Calculations on a sheet of Ge4NH4Br with revPBE (remark: doubtful) yield an ionization energy of 4.49 eV.
With rSCAN, we obtain for a nanosheet of zirconium tin sulfide ZrSn3S8 (+1.2% biaxial strain in its plane) an ionization energy of 7.11 eV.
With GGA-PBE, we obtain for a nanosheet of BiSbSe2Te an ionization energy of 5.66 eV.
With PBE+D4, we obtain for a nanosheet of ordered InSe0.5S0.5 (remark: doubtful) an ionization energy of 6.09 eV.
With GGA-PBEsol, we obtain for a nanosheet of SnPt2SSe5 (+1% uniaxial strain in its plane, at right angles to a shortest lattice vector) (remark: doubtful) an ionization energy of 5.58 eV.
Calculations on a nanosheet of tungsten telluride WTe2 (+1.6% uniaxial strain in its plane, at right angles to a shortest lattice vector) with r2SCAN+rVV10 yield an ionization energy of 4.91 eV.
Calculations on a sheet of SnCdSSe (-1.6% biaxial strain in its plane) with SCAN (remark: doubtful) yield an ionization energy of 3.92 eV.
With r²SCAN, we obtain for a nanosheet of molybdenum selenide MoSe2 an ionization energy of 5.57 eV.
Calculations on a nanosheet of platinum telluride PtTe2 with r²SCAN yield an ionization energy of 4.92 eV.
Calculations on a nanosheet of ordered TiS1.5Se0.5 with r²SCAN yield an ionization energy of 6.50 eV.
With HSE, we obtain for a nanosheet of ordered Hf0.5Ti0.5SSe an ionization energy of 6.04 eV.
Calculations on a nanosheet of BiSb3Te6 with HSE06@PBE (remark: doubtful: the k-points may have missed a band edge, or a crossing of bands) yield an ionization energy of 5.13 eV.